Formula; Symmetry; Case; Method; Remark; Result
Ca₂Mg₂CuP₃; P6₃/mmc, No. 194; electron transport; r2SCAN with spin–orbit coupling; The undoped crystal's own electrons and holes change the coefficient by 10 μV/K or more up to 10¹⁹ per cm³ at 900 K, and the second set's often at heavier doping and lower temperature too. Those values hang on the gap, and on giving electrons and holes the same relaxation time. r2SCAN usually makes a gap too narrow. HSE06 gives these bands a gap of 1.15 eV; "thermoelectric power at room temperature and a carrier density of 1e+18 cm⁻³ -508 μV/K; thermoelectric power at room temperature and a carrier density of 1e+19 cm⁻³ -312 μV/K; thermoelectric power at room temperature and a carrier density of 1e+20 cm⁻³ -132 μV/K; thermoelectric power at room temperature and a carrier density of 1e+21 cm⁻³ -44 μV/K"
SiOF₂; Pnna, No. 52; electron transport; r2SCAN with spin–orbit coupling; -; "thermoelectric power at room temperature and a carrier density of 1e+18 cm⁻³ -432 μV/K; thermoelectric power at room temperature and a carrier density of 1e+19 cm⁻³ -238 μV/K; thermoelectric power at room temperature and a carrier density of 1e+20 cm⁻³ -81 μV/K"
dithorium oxide phosphate (Th₂O(PO₄)₂); Cmce, No. 64; valence-band holes; HSE06 with spin–orbit coupling; -; "thermoelectric power at room temperature and a carrier density of 1e+18 cm⁻³ 622 μV/K; thermoelectric power at room temperature and a carrier density of 1e+19 cm⁻³ 425 μV/K; thermoelectric power at room temperature and a carrier density of 1e+20 cm⁻³ 235 μV/K; thermoelectric power at room temperature and a carrier density of 1e+21 cm⁻³ 88 μV/K"
CuAu-type copper indium disulfide; -; valence-band holes; r2SCAN with spin–orbit coupling; The undoped crystal's own electrons and holes change the coefficient by 10 μV/K or more up to 10¹⁹ per cm³ at 600 K and up to 10²⁰ at 900 K, and the second set's often at heavier doping and lower temperature too. Those values, of which some even have their sign reversed, hang on the gap, and on giving electrons and holes the same relaxation time. r2SCAN usually makes a gap too narrow. HSE06 gives these bands a gap of 1.12 eV; "thermoelectric power at room temperature and a carrier density of 1e+18 cm⁻³ 587 μV/K; thermoelectric power at room temperature and a carrier density of 1e+19 cm⁻³ 397 μV/K; thermoelectric power at room temperature and a carrier density of 1e+20 cm⁻³ 218 μV/K; thermoelectric power at room temperature and a carrier density of 1e+21 cm⁻³ 76 μV/K"
Ag₂Al₂Te₃Se; C2, No. 5; electron transport; HSE06 with spin–orbit coupling; -; "thermoelectric power at room temperature and a carrier density of 1e+18 cm⁻³ -258 μV/K; thermoelectric power at room temperature and a carrier density of 1e+19 cm⁻³ -97 μV/K; thermoelectric power at room temperature and a carrier density of 1e+20 cm⁻³ -26 μV/K"
AgIr(SO₄)₂; C2/m, No. 12; electron transport; HSE06 with spin–orbit coupling; -; "thermoelectric power at room temperature and a carrier density of 1e+18 cm⁻³ -736 μV/K; thermoelectric power at room temperature and a carrier density of 1e+19 cm⁻³ -538 μV/K; thermoelectric power at room temperature and a carrier density of 1e+20 cm⁻³ -339 μV/K; thermoelectric power at room temperature and a carrier density of 1e+21 cm⁻³ -139 μV/K"
Hg4Te3S; P-4m2; holes; r2SCAN with spin–orbit coupling; The undoped crystal's own electrons and holes change the coefficient by 10 μV/K or more up to 10¹⁹ per cm³ at 300 K, up to 10²⁰ at 600 K and up to 10²⁰ at 900 K, and the second set's often at heavier doping and lower temperature too. Those values, of which some even have their sign reversed, hang on the gap, and on giving electrons and holes the same relaxation time. r2SCAN usually makes a gap too narrow. HSE06 gives these bands a gap of 0.02 eV; "thermoelectric power at room temperature and a carrier density of 1e+18 cm⁻³ -25 μV/K; thermoelectric power at room temperature and a carrier density of 1e+19 cm⁻³ 142 μV/K; thermoelectric power at room temperature and a carrier density of 1e+20 cm⁻³ 95 μV/K; thermoelectric power at room temperature and a carrier density of 1e+21 cm⁻³ 25 μV/K"
CaSnF₆; Fm-3m, No. 225; valence-band holes; r2SCAN with spin–orbit coupling; The holes are so heavy that they may hop rather than move in bands, which the calculation assumes; "thermoelectric power at room temperature and a carrier density of 1e+18 cm⁻³ 833 μV/K; thermoelectric power at room temperature and a carrier density of 1e+19 cm⁻³ 634 μV/K; thermoelectric power at room temperature and a carrier density of 1e+20 cm⁻³ 436 μV/K; thermoelectric power at room temperature and a carrier density of 1e+21 cm⁻³ 237 μV/K"
Zr₃O₃N₂; Cm, No. 8; electron transport; r2SCAN with spin–orbit coupling; -; "thermoelectric power at room temperature and a carrier density of 1e+18 cm⁻³ -564 μV/K; thermoelectric power at room temperature and a carrier density of 1e+19 cm⁻³ -367 μV/K; thermoelectric power at room temperature and a carrier density of 1e+20 cm⁻³ -181 μV/K; thermoelectric power at room temperature and a carrier density of 1e+21 cm⁻³ -40 μV/K"
Cu2CdGeSe4; Pc; holes; r2SCAN with spin–orbit coupling; The undoped crystal's own electrons and holes change the coefficient by 10 μV/K or more up to 10¹⁸ per cm³ at 300 K, up to 10¹⁹ at 600 K and up to 10²⁰ at 900 K, and the second set's often at heavier doping and lower temperature too. Those values, of which some even have their sign reversed, hang on the gap, and on giving electrons and holes the same relaxation time. r2SCAN usually makes a gap too narrow. HSE06 gives these bands a gap of 0.85 eV; "thermoelectric power at room temperature and a carrier density of 1e+18 cm⁻³ 370 μV/K; thermoelectric power at room temperature and a carrier density of 1e+19 cm⁻³ 284 μV/K; thermoelectric power at room temperature and a carrier density of 1e+20 cm⁻³ 144 μV/K; thermoelectric power at room temperature and a carrier density of 1e+21 cm⁻³ 57 μV/K"
La₄N₂Se₃; C2/c, No. 15; electron transport; r2SCAN with spin–orbit coupling; -; "thermoelectric power at room temperature and a carrier density of 1e+18 cm⁻³ -573 μV/K; thermoelectric power at room temperature and a carrier density of 1e+19 cm⁻³ -375 μV/K; thermoelectric power at room temperature and a carrier density of 1e+20 cm⁻³ -182 μV/K; thermoelectric power at room temperature and a carrier density of 1e+21 cm⁻³ -30 μV/K"
SrCd₂Sb₂; P-3m1, No. 164; valence-band holes; r2SCAN with spin–orbit coupling; The undoped crystal's own electrons and holes change the coefficient by 10 μV/K or more up to 10¹⁸ per cm³ at 300 K, up to 10¹⁹ at 600 K and up to 10¹⁹ at 900 K, and the second set's often at heavier doping and lower temperature too. Those values, of which some even have their sign reversed, hang on the gap, and on giving electrons and holes the same relaxation time. r2SCAN usually makes a gap too narrow. HSE06 gives these bands a gap of 0.40 eV; "thermoelectric power at room temperature and a carrier density of 1e+18 cm⁻³ 271 μV/K; thermoelectric power at room temperature and a carrier density of 1e+19 cm⁻³ 154 μV/K; thermoelectric power at room temperature and a carrier density of 1e+20 cm⁻³ 79 μV/K"
Zn₂SnGeN₄; Pmn2₁, No. 31; valence-band holes; r2SCAN with spin–orbit coupling; The undoped crystal's own electrons and holes change the coefficient by 10 μV/K or more up to 10¹⁸ per cm³ at 900 K, and the second set's often at heavier doping and lower temperature too. Those values hang on the gap, and on giving electrons and holes the same relaxation time. r2SCAN usually makes a gap too narrow. HSE06 gives these bands a gap of 1.94 eV; "thermoelectric power at room temperature and a carrier density of 1e+18 cm⁻³ 523 μV/K; thermoelectric power at room temperature and a carrier density of 1e+19 cm⁻³ 328 μV/K; thermoelectric power at room temperature and a carrier density of 1e+20 cm⁻³ 151 μV/K; thermoelectric power at room temperature and a carrier density of 1e+21 cm⁻³ 60 μV/K"
Ba₃Zn₂As₄; C2/m, No. 12; electron transport; HSE06 with spin–orbit coupling; -; "thermoelectric power at room temperature and a carrier density of 1e+18 cm⁻³ -5 μV/K; thermoelectric power at room temperature and a carrier density of 1e+19 cm⁻³ -17 μV/K; thermoelectric power at room temperature and a carrier density of 1e+20 cm⁻³ -73 μV/K"
La₃CuGeS₇; P6₃, No. 173; electron transport; HSE06 with spin–orbit coupling; -; "thermoelectric power at room temperature and a carrier density of 1e+18 cm⁻³ -526 μV/K; thermoelectric power at room temperature and a carrier density of 1e+19 cm⁻³ -329 μV/K; thermoelectric power at room temperature and a carrier density of 1e+20 cm⁻³ -148 μV/K; thermoelectric power at room temperature and a carrier density of 1e+21 cm⁻³ -38 μV/K"
InSiS₃; C2/m, No. 12; valence-band holes; r2SCAN with spin–orbit coupling; -; "thermoelectric power at room temperature and a carrier density of 1e+18 cm⁻³ 682 μV/K; thermoelectric power at room temperature and a carrier density of 1e+19 cm⁻³ 484 μV/K; thermoelectric power at room temperature and a carrier density of 1e+20 cm⁻³ 287 μV/K; thermoelectric power at room temperature and a carrier density of 1e+21 cm⁻³ 103 μV/K"
Sr₃MoO₆; P2₁/c, No. 14; electron transport; HSE06 with spin–orbit coupling; -; "thermoelectric power at room temperature and a carrier density of 1e+18 cm⁻³ -542 μV/K; thermoelectric power at room temperature and a carrier density of 1e+19 cm⁻³ -347 μV/K; thermoelectric power at room temperature and a carrier density of 1e+20 cm⁻³ -182 μV/K; thermoelectric power at room temperature and a carrier density of 1e+21 cm⁻³ -76 μV/K"
LaInTeO₆; P312, No. 149; electron transport; r2SCAN with spin–orbit coupling; -; "thermoelectric power at room temperature and a carrier density of 1e+18 cm⁻³ -408 μV/K; thermoelectric power at room temperature and a carrier density of 1e+19 cm⁻³ -218 μV/K; thermoelectric power at room temperature and a carrier density of 1e+20 cm⁻³ -72 μV/K"
rhombohedral trilithium diindium tris(phosphate); -; electron transport; HSE06 with spin–orbit coupling; -; "thermoelectric power at room temperature and a carrier density of 1e+18 cm⁻³ -419 μV/K; thermoelectric power at room temperature and a carrier density of 1e+19 cm⁻³ -227 μV/K; thermoelectric power at room temperature and a carrier density of 1e+20 cm⁻³ -76 μV/K"
RuAsTe; P2₁/c, No. 14; valence-band holes; r2SCAN with spin–orbit coupling; The undoped crystal's own electrons and holes change the coefficient by 10 μV/K or more up to 10¹⁹ per cm³ at 900 K, and the second set's often at heavier doping and lower temperature too. Those values hang on the gap, and on giving electrons and holes the same relaxation time. r2SCAN usually makes a gap too narrow. HSE06 gives these bands a gap of 1.60 eV; "thermoelectric power at room temperature and a carrier density of 1e+18 cm⁻³ 545 μV/K; thermoelectric power at room temperature and a carrier density of 1e+19 cm⁻³ 355 μV/K; thermoelectric power at room temperature and a carrier density of 1e+20 cm⁻³ 212 μV/K; thermoelectric power at room temperature and a carrier density of 1e+21 cm⁻³ 116 μV/K"
Ag2GaAlTe4; I-4; electrons; HSE06 with spin–orbit coupling; -; "thermoelectric power at room temperature and a carrier density of 1e+18 cm⁻³ -235 μV/K; thermoelectric power at room temperature and a carrier density of 1e+19 cm⁻³ -88 μV/K; thermoelectric power at room temperature and a carrier density of 1e+20 cm⁻³ -61 μV/K"
Ba₂MgAs₂; Cmc2₁, No. 36; electron transport; r2SCAN with spin–orbit coupling; -; "thermoelectric power at room temperature and a carrier density of 1e+18 cm⁻³ -413 μV/K; thermoelectric power at room temperature and a carrier density of 1e+19 cm⁻³ -222 μV/K; thermoelectric power at room temperature and a carrier density of 1e+20 cm⁻³ -78 μV/K; thermoelectric power at room temperature and a carrier density of 1e+21 cm⁻³ -34 μV/K"
Cs₃ReO₅; Cmcm, No. 63; electron transport; HSE06 with spin–orbit coupling; -; "thermoelectric power at room temperature and a carrier density of 1e+18 cm⁻³ -619 μV/K; thermoelectric power at room temperature and a carrier density of 1e+19 cm⁻³ -422 μV/K; thermoelectric power at room temperature and a carrier density of 1e+20 cm⁻³ -233 μV/K; thermoelectric power at room temperature and a carrier density of 1e+21 cm⁻³ -70 μV/K"
Sr2Ca2Bi2O; I4/mmm; electrons; HSE06 with spin–orbit coupling; -; "thermoelectric power at room temperature and a carrier density of 1e+18 cm⁻³ -322 μV/K; thermoelectric power at room temperature and a carrier density of 1e+19 cm⁻³ -143 μV/K; thermoelectric power at room temperature and a carrier density of 1e+20 cm⁻³ -41 μV/K"